Computed values

r²SCAN+rVV10 predicts that Al₀.₇₅Sc₀.₂₅N:As (wurtzite, 2.08% of anion sites substituted) (0 GPa, Al₃₆Sc₁₂N₄₇As quasirandom supercell, single configuration) has a density of 3.406 g/cm³, an effective polar phonon frequency (perpendicular to c) of 615 cm-1 and an effective polar phonon frequency (along c) of 506 cm-1. r²SCAN+rVV10 gives tetragonal (P42/nmc) Hf0.5Zr0.5O2 with Al on 12.5% of the cation sites and compensating vacancies on 3.12% of the O sites (clamped to the polar phase's (111) plane at -2% biaxial strain, in its own lowest orientation, one quasi-random Hf14Zr14Al4O62 cell) (remark: the tetragonal cell is distorted, and is tetragonal only on average) a density of 7.791 g/cm³ and an effective polar phonon frequency of 290 cm-1. r²SCAN+rVV10 predicts that tetragonal (P42/nmc) ZrO2 with Y on 12.5% of the cation sites and compensating vacancies on 3.12% of the O sites, with the dopants clustered on neighbouring sites (Zr₂₈Y₄O₆₂ cell at its equilibrium lattice parameters) has a density of 5.978 g/cm³ and an effective polar phonon frequency of 220 cm-1. r²SCAN+rVV10 predicts that tetragonal (P42/nmc) ZrO₂ with uncompensated O vacancies on 6.25% of the O sites (Zr₃₂O₆₀ cell at its equilibrium lattice parameters) has a density of 6.052 g/cm³ and an effective polar phonon frequency of 226 cm-1. DFT (PBEsol) predicts that randomly placed Al atoms on Ta sites in TaC (space group Fm-3m) (2.9 per 100 lattice sites, or 6% of the Ta sites) has a density of 14.1 g/cm³ and a volume change from the perfect crystal with as many sites (uncertain by 0.5 points or more) of -0.7 %. r²SCAN+rVV10 predicts that the P21/c monoclinic phase of Hf₀.₅Zr₀.₅O₂ with La dopants at 6.25% of cation sites and charge-neutralizing O vacancies at 1.56% of sites (lattice-matched to the polar phase's (001) plane under +3% biaxial strain, own minimum-energy orientation, cation disorder from a single Hf₁₅Zr₁₅La₂O₆₃ SQS) has a density of 7.709 g/cm³ and an effective polar phonon frequency of 321 cm-1. RPBE on rescaled r²SCAN cells predicts that a-TaN (non-spin-polarized) (remark: not checked against measurements; a learned potential made the glass) has a density of 13.02 g/cm³. rev-vdW-DF2 predicts that solid C10H24Cl2GeN6 (SMILES CN(C)C(=[N][Ge]([Cl])([Cl])[N]=C(N(C)C)N(C)C)N(C)C) (molecular crystal, space group P21/c, 4 formula units per primitive cell) has a density of 1.465 g/cm³ and a lattice constant along the unique axis of 11.439 Å. r²SCAN+rVV10 predicts that Sc-doped tetragonal (P42/nmc) ZrO₂ with Sc on 6.25% of cation sites and compensating vacancies on 1.56% of O sites (lattice-matched to the polar phase's (001) plane under +1% biaxial strain, own minimum-energy orientation, cation disorder from a single Zr₃₀Sc₂O₆₃ SQS) has a density of 5.802 g/cm³ and an effective polar phonon frequency of 175 cm-1. r²SCAN+rVV10 gives monoclinic (P21/c) Hf₀.₅Zr₀.₅O₂ with V on 6.25% of cation sites and N on 3.12% of anion sites (0 GPa, Hf₁₅Zr₁₅V₂O₆₂N₂ quasirandom supercell, single configuration) a density of 7.787 g/cm³ and an effective polar phonon frequency of 345 cm-1. r²SCAN+rVV10 predicts that lanthanum and tantalum co-doped tetragonal-phase Hf₀.₅Zr₀.₅O₂ (P42/nmc), at 3.12% and 3.12% of cation sites, respectively (0 GPa, Hf₁₅Zr₁₅LaTaO₆₄ quasirandom supercell, single configuration) has a density of 8.312 g/cm³ and an effective polar phonon frequency of 169 cm-1. r²SCAN+rVV10 predicts that the P21/c monoclinic phase of ZrO₂ with Sr dopants at 6.25% of cation sites and charge-neutralizing O vacancies at 3.12% of sites (lattice-matched to the polar phase's (111) plane under +2% biaxial strain, own minimum-energy orientation, cation disorder from a single Zr₃₀Sr₂O₆₂ SQS) has a density of 5.855 g/cm³ and an effective polar phonon frequency of 329 cm-1. r²SCAN+rVV10 predicts that organosilicate glass (SiCOH) with CH2 as a quarter of its bridges (remark: the glass is a bond-switching model) has a density of 1.85 g/cm³. r²SCAN+rVV10 predicts that Hf₀.₅Zr₀.₅O₂:Sn (Pca2₁, Sn on 6.25% of cation sites) ((001) film, εxx = εyy = -2%, single SQS cell (Hf₁₅Zr₁₅Sn₂O₆₄)) has a density of 8.448 g/cm³ and an effective polar phonon frequency of 328 cm-1. DFT (PBEsol) predicts that randomly placed Lu vacancies in Al2Lu (space group Fd-3m) (5.9 per 100 lattice sites, or 18% of the Lu sites) has a density of 5.85 g/cm³ and a volume change from the perfect crystal with as many sites (uncertain by 0.5 points or more) of -1.1 %. r²SCAN+rVV10 gives Hf₀.₅Zr₀.₅O₂:Gd (Pca2₁, 12.5% cation-site substitution, 3.12% of O sites vacant for charge balance) ((111) film, εxx = εyy = +2%, single SQS cell (Hf₁₄Zr₁₄Gd₄O₆₂)) (remark: the polar phase is strongly distorted) a density of 7.999 g/cm³ and an effective polar phonon frequency of 236 cm-1.